K₂TlAsS₃ in Cm, #8 was studied in r2SCAN meta-GGA, where its total magnetic moment per atom equals 0.00 μB per atom. Sr2AsCl in R-3m was studied in r2SCAN+rVV10, where its density equals 3.87 g/cc, its signed distance to the hull of all other phases (positive above) equals 15 meV per atom and its cohesive energy equals 4.06 eV/atom. Within r2SCAN meta-GGA, Hf2TiSb in I4/mcm is found to have a root-mean-square Fermi speed ⟨v_F²⟩^(1/2) of 2.73 10⁵ m/s. Li2CdSiS4 in Pmn21 was studied in an optimally tuned hybrid (PBE-based), where its tuned short-range exact-exchange admixture equals 35.9 % and its second central moment of the Wannier function used in the tuning procedure equals 1.90 Å². Within vdW-DF3-opt2, NaSnTe in P3̄m1, #164 is found to have a calculated band gap Eg of 0.00 eV. Within r2SCAN+D4, alpha-HfNI is found to have a mh* along the lightest direction of 0.18 m_e, a largest principal effective mass of holes of 1.78 m_e, a splitting between the top two valence bands at the VBM of 0.25 eV and an average in-plane electron effective mass of 0.30 m_e. Within r2SCAN meta-GGA, LiSc2O3 in Immm is found to have a minimum plasma frequency over polarization directions of 3.58 eV, a solar absorptance αs (flat surface) of 47 %, a negative of the ratio of the real to the imaginary part of the permittivity at 633 nm of 0.87, a power reflection coefficient at 633 nm of 57 %, a T_vis (daylight, 10 nm thick film) of 85 % and a reflectance difference between polarizations at 633 nm of 40 points. Mg₆RhGe₂H₆ in P3̄m1, #164 was studied in r2SCAN meta-GGA, where its resistivity ρ at 300 K equals 54.0 μΩ-cm.